DFT results

compound & symmetry & case & method & binding energy per atom relative to free atoms [eV per atom] & expt. \\
\hline
Zn$_{4}$Si$_{2}$O$_{7}$(OH)$_{2}$·H$_{2}$O & Imm2 & - & r²SCAN & 4.51 & - \\
Bi$_{4}$CsTe$_{6}$ & C2/m & - & r²SCAN+rVV10 & 2.80 & - \\
La3S4 & I-43d & - & r²SCAN+rVV10 & 6.07 & cohesive energy = 971.2 kcal/mol \\
GdFeO3-type O$_{3}$TiY & - & - & r²SCAN & 6.99 & - \\
1T-Se$_{2}$Sn & - & after r2SCAN+rVV10 structural relaxation & AFQMC & 3.31 & cohesive energy = 3.03 eV per atom (heats of formation) \\
cubic Laves phase HfZn$_{2}$ & - & - & r²SCAN & 3.41 & - \\
KOH & P21/c & on the r2SCAN structure & AFQMC & 3.45 & KOH (P21/m): cohesive energy = 980.82 kJ/mol (enthalpy of atomisation at 298.15 K) \\
Na$_{2}$O$_{11}$Ta$_{4}$ & R$\bar{3}$c & - & r²SCAN & 6.80 & - \\
NiPS$_{3}$ & C2/m & - & r²SCAN & 3.79 & - \\
Na$_{3}$Si$_{17}$ & Fd$\bar{3}$m & - & r²SCAN+rVV10 & 4.27 & - \\
IrSnZr & P$\bar{6}$2c & - & r²SCAN & 6.16 & - \\
BNaO$_{2}$ & R$\bar{3}$c & - & r²SCAN+rVV10 & 5.75 & - \\
F$_{4}$OW & P$\bar{1}$ & after r2SCAN+rVV10 structural relaxation & diffusion Monte Carlo & 5.06 & - \\
EuBiW2O9 & Pnma & - & r²SCAN & 5.91 & - \\
hexagonal P4O10 & R3c & on the r2SCAN+rVV10 structure & RPA & 4.76 & cohesive energy = 4.9512 eV per atom (hexagonal, 0 K) \\
C14 Mn$_{2}$Ta & - & - & r²SCAN+rVV10 & 5.20 & - \\
sperrylite (As$_{2}$Pt) & - & - & r²SCAN+rVV10 & 4.68 & - \\
half-Heusler CoSbZr & - & - & r²SCAN & 5.09 & - \\
TlGaTe2 & I4/mcm & - & r²SCAN & 2.82 & - \\
rock-salt CaSe & Fm$\bar{3}$m & after r2SCAN+rVV10 structural relaxation & RPA & 4.26 & cohesive energy = 776 kJ/mol (heats of formation) \\
rock-salt SrTe & Fm-3m & - & r²SCAN+rVV10 & 4.26 & cohesive energy = 660 kJ/mol (heats of formation) \\
Bi$_{2}$Ge$_{3}$O$_{9}$ & P6$_{3}$/m & - & r²SCAN & 4.63 & - \\
AgInTe$_{2}$ & I$\bar{4}$2d & - & r²SCAN & 2.83 & cohesive energy = 2.68 eV per atom (heat of atomization) \\
half-Heusler MnPtSn & - & - & r²SCAN & 4.61 & - \\
I$_{4}$STl$_{6}$ & P4/mnc & - & r²SCAN & 2.54 & - \\
H$_{3}$O$_{4}$P & P2$_{1}$/c & - & r²SCAN & 4.31 & cohesive energy = 3243.3 kJ/mol (298 K) \\
chlorargyrite (AgCl) & - & using the r²SCAN-relaxed structure & AFQMC & 2.79 & cohesive energy = 127 kcal/mol (six-coordinate structure) \\
fluorite-type Cl$_{2}$Sr & - & after r2SCAN+rVV10 structural relaxation & diffusion Monte Carlo & 4.37 & cohesive energy = 295.2 kcal/mol, or 4.267 eV per atom \\
BaGd$_{2}$O$_{5}$Zn & Pnma & - & r²SCAN+rVV10 & 6.13 & - \\
rock-salt SnTe & Fm$\bar{3}$m & using the r²SCAN-relaxed structure & diffusion Monte Carlo & 3.12 & cohesive energy = 568 kJ/mol (heats of formation) \\
omeiite (OsAs2) & Pnnm & - & r²SCAN+rVV10 & 5.20 & - \\
Cl$_{3}$Ta & C2/m & - & r²SCAN & 4.40 & - \\